Computed values

- tetragonal AuPdZr4 (#123), (110) facet, 9.3 Å thick layer: r²SCAN work function 3.70 eV
- cubic CoGaLiTa (#216), niobium replacing tantalum, 1 of 8 replaced: LDA (remark: doubtful: it includes the strain energy of another functional's geometry) substitutional energy -0.09 eV
- triclinic Ba3Cu2Rb2S10Sb2 (#2), chlorine replacing sulfur (next to 1 Sb), 1 of 20 replaced: LDA (remark: doubtful: it includes the strain energy of another functional's geometry) substitutional energy -0.98 eV
- Ag2RuBr6 (R-3): BEEF-vdW calculated VBM–CBM gap 0.00 eV
- cubic F6ScZr (#225), hafnium replacing zirconium, 1 of 4 replaced: MS-PBEl N(E) within ~0.4 eV of E_F 0.578 states/eV per atom
- orthorhombic MgPb4S5 (#71): HSE06 calculated largest E_g near the Fermi energy 0.951 eV, calculated energy gap between occupied and unoccupied states 0.951 eV
- hexagonal BaGa4O7 (#176): PBEsol B_0 142 GPa
- tetragonal Ru3Ti2Y (#123), (110) facet, 6.6 Å thick layer: BLYP calculated VBM–CBM gap 0.00 eV
- hexagonal CGaMnMo (#186), boron replacing carbon, 1 of 8 replaced: PBEsol substitutional energy -0.08 eV
- TaNb6 (I4/mmm), (100) surface, 6.5 Å film: SevenNet-0 (machine-learned potential) (remark: doubtful: the cells may differ in a second way, such as a distortion that only some of them made, so their differences needn't come from the stated change) surface energy per unit area 2.65 J/m²
- tetragonal OSc2Sn2Ti2 (#139), (100) facet, 8.2 Å thick layer: HISS N(E) within ~0.2 eV of E_F 0.636 states/eV per atom
- tetragonal Cs2H4Mg (#139): HSE06 calculated largest E_g near the Fermi energy 4.022 eV, calculated energy gap between occupied and unoccupied states 4.022 eV
- orthorhombic Ag2RaSe4Sn (#23), (001) facet, 8.5 Å thick layer: PBEsol electron affinity 4.10 eV
- monoclinic Hf3O11Sr4Ti (#6): SevenNet-0 (machine-learned potential) alloy formation enthalpy from the Pmm2 parent compounds Sr4Ti4O11 and Sr4Hf4O11 -9.969 meV/atom
- hexagonal AlGd3MgS7 (#173): PBEsol maximum site-projected spin moment 6.925 μB
- monoclinic Ag4PdSn (#12), (010) facet, 4.3 Å thick layer: r²SCAN work function 4.27 eV